{"compound": "lutetium dodecaboride", "space_group": "Fm-3m", "method": "PET-OMat-S (machine-learned potential)", "volume [Å³ per atom]": 8.0}
{"compound": "Ag3Al4", "space_group": "R-3m", "method": "PET-OMAD-S (machine-learned potential)", "volume [Å³ per atom]": 16.2}
{"compound": "CdPbSe2", "space_group": "P3m1", "system": "at a pressure of 8 GPa", "method": "r2SCAN meta-GGA", "volume [Å³ per atom]": 28.5}
{"compound": "NiNbGe", "space_group": "Pnma", "method": "PET-MAD-S 1.6 (machine-learned potential)", "volume [Å³ per atom]": 14.2}
{"compound": "ordered Hg0.75Zn0.25Se", "space_group": "Amm2", "method": "SOGGA", "volume [Å³ per atom]": 26.9}
{"compound": "PtCo3Fe2", "space_group": "P-3m1", "system": "under uniaxial strain of +2.4% in the [0001] direction", "method": "PET-OMat-S (machine-learned potential)", "volume [Å³ per atom]": 12.3}
{"compound": "VPSe", "space_group": "Immm", "system": "+2.25% (001) biaxial strain", "method": "r2SCAN meta-GGA", "volume [Å³ per atom]": 16.0}
{"compound": "Pd9MnV2", "space_group": "P4/mmm", "method": "r2SCAN meta-GGA", "volume [Å³ per atom]": 14.6}
{"compound": "L12 Ni3Pt", "system": "+1% (111) biaxial strain", "method": "MEAM (force field)", "volume [Å³ per atom]": 12.1}
{"compound": "MnV7", "space_group": "I4/mmm", "method": "r2SCAN meta-GGA", "volume [Å³ per atom]": 12.8}
{"compound": "Na2CsP", "space_group": "R3m", "method": "PET-MAD-S 1.6 (machine-learned potential)", "volume [Å³ per atom]": 34.7}
{"compound": "ReCo2Ge", "space_group": "Fm-3m", "method": "r2SCAN-L", "volume [Å³ per atom]": 12.8}
{"compound": "MgTiPd4", "space_group": "Cmmm", "method": "r2SCAN+SOC", "volume [Å³ per atom]": 15.3}
{"compound": "GaCo4", "space_group": "I4/m", "system": "-1.2% (001) biaxial strain", "method": "r2SCAN meta-GGA", "remark": "doubtful", "volume [Å³ per atom]": 11.3}
{"compound": "CdAs2", "space_group": "I4122", "system": "+1% biaxial strain in the (110) plane", "method": "HSE06 hybrid DFT", "volume [Å³ per atom]": 25.8}
{"compound": "CrTi3B4", "space_group": "R-3m", "method": "PET-OMat-S (machine-learned potential)", "volume [Å³ per atom]": 10.8}